First-principles data

According to r2SCAN+rVV10, (1,3-cyclohexadiene)(p-cymene)ruthenium adsorbed on clean Pt(111) surface (1.07 nm² surface unit cell) (remark: crowded by its periodic images; its electronic state is in doubt; the adsorbed molecule has a nearly broken bond) has a dipole moment change per cell upon adsorption (positive end outward = positive) of 1.22 e Å, a Δφ on adsorption of -2.08 eV, a ΔE_ZPE of adsorption of -0.11 eV and a harmonic adsorption entropy at 250 °C and 1 bar of -240 J/(mol K).
At the r2SCAN+rVV10 level, H2 adsorbed on a full inhibitor layer of butanoic acid (bound by nPrCOOH + OH* → C4H7O2* + H2O; 4.5 per nm²) on amorphous Al2O3 surface with an OH density of 7.2 nm⁻² (1.11 nm² surface unit cell) (remark: one patch of a glass that a learned potential made; the reference surface relaxed to a lower form; the slab has a lower form) shows a dipole moment change per cell upon adsorption (positive end outward = positive) of 0.01 e Å, a ΔE_ZPE of adsorption of 0.08 eV and a harmonic adsorption entropy at 250 °C and 1 bar of -88 J/(mol K).